r²SCAN+rVV10 predicts that a 6-atom Mn cluster on bare β-Si3N4(0001) (unreacted with the surface) (remark: this method missed its lab check; an atom lies within the surface; the program warned about an electronic state; the surface is metastable, as it has a lower form; the flat form isn't level) has an energy of the heaped or upright form less the flat-lying form of 0.89 eV.

rev-vdW-DF2 gives the W_n cluster (n = 4) on silylated α-cristobalite SiO₂(101) (OSiMe3 coverage 2.4 nm⁻², OH coverage 2.4 nm⁻²) (unreacted with the surface) (remark: the same calculation in r2SCAN+rVV10 missed its lab check; may include a change of the surface itself; an atom lies within the surface; rests on an intact structure that is metastable against reacting with the surface; the flat form isn't level) an energy of the heaped or upright form less the flat-lying form of -0.48 eV.

RPBE predicts that Mn_3 cluster on TiN(111) with O at 100% of the next-layer N sites (unreacted with the surface) (remark: the same calculation in r2SCAN+rVV10 missed its lab check; an idealized termination) has an energy of the heaped or upright form less the flat-lying form of 0.17 eV.

PBEsol gives adsorbed Sn cluster of size n = 5 on an isolated MoS₂ monolayer with a 1/16 fraction of S vacancies in its top S plane (unreacted with the surface) (remark: the same calculation in r2SCAN+rVV10 missed its lab check; the flat form isn't level) an energy of the heaped or upright form less the flat-lying form of -0.64 eV.